With r2SCAN+rVV10, we obtain for a Pca2_1 HfO₂ (001) slab in vacuum (6 cation layers) (polar axis c, 1×2 cell, with 1 × (O²⁻ added on the positive face and O²⁻ taken off on the negative face) per 52 Å² cell) (remark: not checked against measurements; rough, as the bare film leaves this phase) a total-energy difference from the pristine slab per charge pair introduced at the surfaces (negative = stabilizing) of 2.929 eV.

Calculations on a free-standing (011) film of 8 cation layers cut from polar orthorhombic (Pca21) ZrO2 (polar axis c, with 1 × (Cl⁻ added on the positive face and H⁺ added on the negative face) per 38 Å² cell) with r2SCAN+rVV10 (remark: not checked against measurements; rough, as the bare film leaves this phase) yield a reaction energy ΔE per +/− charge pair deposited on the surfaces of the adsorbate-free slab, with HCl as reactant (negative if downhill) of -1.505 eV.